r2SCAN ΔSCF on HSE06 geometries run on GeO2-on-germanium system with (001) substrate orientation, Ge atom (bonded to 3 Ge at 2.49 to 2.50 Å; 3.9 Å from the defect's centre; 0.6 Å into the Ge from the interface) at interstitial H (charge -1; 2.6 Å into the amorphous GeO2 from the interface) in a stack (remark: atoms' shifts narrowly missed their lab check; one small model of the interface; atoms move off their sites; the H stays a proton, with its electrons on the stack's own atoms) finished: core-level Ge 2p binding-energy shift (relative to the same atom without the defect) = -1.65 eV